First-principles data

1. O(2×2)/Ru(0001) surface with hcp-site O at 1/4 ML coverage, reacted WOCl4 (split into Cl3OW (on O and Ru) and Cl (on Ru)), coverage 0.99 per nm²: r²SCAN on r²SCAN+rVV10 geometries (remark: other products may be lower) WF after adsorption 5.72 eV
2. bare, unpassivated (110) RuAl, adsorbed atomic O, coverage 1.00 per nm²: r²SCAN on r²SCAN+rVV10 geometries WF after adsorption 4.88 eV